Within RPBE ΔSCF on r²SCAN+rVV10 geometries, a surface Ni atom (bonded to 4 Si, and to Si of the adsorbate; level with the adsorbate-free surface's top heavy atom) beside reacted SiF2 (split into FSi (on Ni and Si) and F (on Si)) on bare NiSi(010), in the setting Pnma, whose b is the shortest axis (coverage 0.89 per nm²) (remark: its lab check passed, but had no case like this; the thin slab distorts; the surface is metastable, as it has a lower form; its calibration, in a metal, may not carry over; other products may be lower) is found to have a BE(Ni 2p3/2) relative to the Fermi edge with single-line experimental calibration of 853.30 eV.
Within PBEsol ΔSCF on r²SCAN+rVV10 geometries, a surface Ni atom (bonded to H, 6 Al and 4 Ni, and to 2 B of the adsorbate; level with the adsorbate-free surface's top heavy atom) beside reacted B2H6 (split into B2H5 (on Al and Ni) and H (on Ni)) on bare NiAl(110) (coverage 1.08 per nm²) (remark: its lab check passed, but had no case like this; other products may be lower) is found to have a BE(Ni 2p3/2) relative to the Fermi edge with single-line experimental calibration of 853.24 eV and a Ni 2p3/2 binding energy shift relative to the substrate peak of 0.37 eV.